Simulation summary

Crystal	Case	Functional	Remark	Result
RuO4 on amorphous SiO2 with 4.1 Si-CH3 groups/nm²	coverage 0.69 per nm², intact	RPA+rSE@PBEsol//r²SCAN+rVV10	not checked against measurements; one small patch, and a learned potential made the glass; at best metastable, as a reacted form is lower in r2SCAN+rVV10	adsorption energy (negative if bound) -0.53 eV
Zr(NEtMe)4 adsorbed on bare anatase TiO2(101)	coverage 0.52 per nm², intact	rev-vdW-DF2//r²SCAN+rVV10	not checked against measurements; partly dissociated, with a bond stretched by over 18%	adsorption energy (negative if bound) -2.53 eV
PhSH adsorbed on amorphous HfO2 with 6.7 OH per nm²	coverage 0.84 per nm², intact	RPBE-D3//r²SCAN+rVV10	not checked against measurements; one small patch, and a learned potential made the glass	adsorption energy (negative if bound) -0.98 eV
EtSH adsorbed on hydroxylated wurtzite ZnO(0001), with 5.6 bridging OH per nm²	coverage 0.92 per nm², intact	r²SCAN+rVV10	not checked against measurements; the slab has an unscreened polarization field; at best metastable, as a reacted form is lower in r2SCAN+rVV10; a bond of the surface opens	adsorption energy (negative if bound) -0.70 eV
MoO2 adsorbed on Mo(111)	-	optB88-vdW//rev-vdW-DF2	the same calculation in rev-vdW-DF2 missed its lab check	adsorption energy (negative if bound) -7.26 eV; formation energy (against Mo(s), H2O(g) and H2(g)) -3.28 eV
adsorbed cyclo[CH(SiI3)CHCHCHCH] on the Ru/Si-terminated CsCl-type RuSi(110) surface	-	r²SCAN+rVV10//rev-vdW-DF2	the same calculation in rev-vdW-DF2 missed its lab check	adsorption energy (negative if bound) -1.71 eV; formation energy (against HI(g), SiH4(g), CH4(g) and H2(g)) 2.78 eV
CH3CHCO/Co(0001) adsorption system	-	rev-vdW-DF2	this method missed its lab check	adsorption energy (negative if bound) -1.63 eV; formation energy (against CH4(g), H2O(g) and H2(g)) 2.89 eV
CH3NC(CH3)NCH2 adsorbed on Ni-terminated δ-Ni2Si(100) (axes b < a < c)	-	RPBE//rev-vdW-DF2	the same calculation in rev-vdW-DF2 missed its lab check	adsorption energy (negative if bound) -1.47 eV; formation energy (against CH4(g), NH3(g) and H2(g)) 5.31 eV
benzotriazole adsorbed on bare Ge(100), with buckled dimers (p(2×2))	coverage 0.78 per nm², intact	r²SCAN+rVV10	this method missed its lab check	adsorption energy (negative if bound) -1.46 eV
Si2H6 adsorbed on β-Si3N4(0001) with 6.0 OH and 6.0 NH per nm²	coverage 0.67 per nm², intact	ωB97M-V//r²SCAN+rVV10	not checked against measurements; the surface is metastable, as it has a lower form	adsorption energy (negative if bound) -0.45 eV
TiCl4 on clean GaAs(110)	coverage 0.74 per nm², intact	ωB97M-V//r²SCAN+rVV10	the same calculation in r2SCAN+rVV10 missed its lab check	adsorption energy (negative if bound) -0.94 eV
CO adsorbed on the clean p(2×2) Si0.5Ge0.5(100) surface with buckled dimers	coverage 0.82 per nm², intact	HSE06-D3//r²SCAN+rVV10	the same calculation in r2SCAN+rVV10 missed its lab check; one random arrangement of the alloy	adsorption energy (negative if bound) -1.00 eV
Ru(dmbd)(CO)3 adsorbed on Al-terminated RuAl(100) precovered with 14.9 Al per nm²	1.61 nm² cell, dmbd: 2,3-dimethylbutadiene	rev-vdW-DF2	this method missed its lab check on clean surfaces; an adsorbed state may be short-lived; the layer is metastable	adsorption energy (negative if bound) -0.93 eV; change in adsorption energy from the clean surface (positive if weaker) 0.35 eV
Sn(NMe2)4 adsorbed on TiN(111), with a full layer of NH in the places of the next N	coverage 1.08 per nm², intact	r²SCAN+rVV10	not checked against measurements; an idealized termination	adsorption energy (negative if bound) -0.88 eV
GaMe3 adsorbed on a free monolayer of MoS2, with one top S in 16 missing	coverage 0.72 per nm², intact	rev-vdW-DF2//r²SCAN+rVV10	not checked against measurements	adsorption energy (negative if bound) -0.54 eV
HBr adsorbed on Ru(0001), with a full layer of H in fcc hollows	coverage 0.99 per nm², intact	r²SCAN+rVV10	not checked against measurements	adsorption energy (negative if bound) -0.21 eV
CH3F adsorbed on H-terminated Si(111), with one H on each top Si atom	coverage 0.87 per nm², intact	ωB97M-V//r²SCAN+rVV10	not checked against measurements	adsorption energy (negative if bound) -0.17 eV
Si-terminated hexagonal MoSi2(10-11) with adsorbed SiBr2Cl2	-	rev-vdW-DF2	this method missed its lab check	adsorption energy (negative if bound) -0.50 eV; formation energy (against HCl(g), SiH4(g), HBr(g) and H2(g)) -3.56 eV
HF on clean TiC(100)	coverage 0.82 per nm², intact	RPBE	the same calculation in r2SCAN+rVV10 missed its lab check; at best metastable, as a reacted form is lower in r2SCAN+rVV10	adsorption energy (negative if bound) -0.25 eV
cyclo[CH2CH2CH2CH2CH2] adsorbed on Si-terminated TiSi(210) (axes b < c < a)	-	r²SCAN+rVV10//rev-vdW-DF2	the same calculation in rev-vdW-DF2 missed its lab check	adsorption energy (negative if bound) -0.56 eV; formation energy (against CH4(g) and H2(g)) 3.37 eV
TiCl4 on clean MgO(100)	coverage 0.71 per nm², intact	HSE06-D3//r²SCAN+rVV10	not checked against measurements; a bond of the surface opens	adsorption energy (negative if bound) -2.85 eV
AlCl2I on Al/Ni-terminated NiAl(110)	-	RPBE//rev-vdW-DF2	the same calculation in rev-vdW-DF2 missed its lab check; a pose with a barely broken bond is lower; some starts fell apart, so it may be short-lived	adsorption energy (negative if bound) -0.78 eV; formation energy (against Al(s), HCl(g), HI(g) and H2(g)) -3.59 eV
HF adsorbed on 4H-SiC(0001), with one OH on each top Si atom	coverage 1.02 per nm², intact	rev-vdW-DF2//r²SCAN+rVV10	not checked against measurements; an idealized termination	adsorption energy (negative if bound) -0.48 eV
N2H4 on clean NiSi(010) (Pnma setting, b the shortest axis)	coverage 0.89 per nm², intact	vdW-DF2	not checked against measurements; the thin slab distorts; the surface is metastable, as it has a lower form; at best metastable, as a reacted form is lower in r2SCAN+rVV10	adsorption energy (negative if bound) -0.95 eV